Computed values

PBEsol predicts that the LaCoPoO6 (11-20) surface in P312, no. 149 (slab thickness = 10.4 Å) has a mean NN distance of 1.912 Å, a z_max − z_min of the slab's atomic positions of 9.489 Å and a minimum atomic pair distance r_min of 1.669 Å.
optB88-vdW predicts that Ba4Sr3Ca2 in C2/m, no. 12 has a DOS near EF (about ±0.2 eV) of 1.433 states/eV per atom.
PBEsol gives V9Mo in C2/m a DOS near EF (about ±0.2 eV) of 1.524 states/eV per atom.
HISS+SOC predicts that a two-dimensional crystal of TiSnPtSe6 in P312, no. 149 (4 monolayers) has an E_vac − E_VBM of 6.21 eV.